PBEsol + dilute-defect thermodynamics run on Al5W in P6322, Al excess of 0.2 at.% (remark: the same calculation in r2SCAN missed its lab check on diffusion in compounds; a lower path may exist; may depend on the cell's size) finished: Ea,eff for W_i-mediated diffusion along [001] at 300 °C (formation + migration) = 8.16 eV